Simulation summary

Si6C5Ge (space group P3m1); optB88-vdW; ΔE_f: -0.06 eV atom⁻¹
tetragonal Sc2ZnSn (space group P4/mmm); r²SCAN; D(E) averaged from about 0.2 eV below to about 0.2 eV above E_F: 0.509 states/eV per atom; ⟨v_F⟩: 3.401 10⁵ m/s
hexagonal AgIn (space group P-6m2), under uniaxial strain of +1.5% in the [11-20] direction; r²SCAN (remark: without LO-TO splitting); highest phonon wavenumber at q = 0 (without LO–TO splitting): 148 1/cm
tetragonal NbAs (space group I41md), -2.4% isotropic strain within the (001) plane; GGA-PBEsol; lowest zone-centre optic mode frequency (negative when imaginary): 151.0 1/cm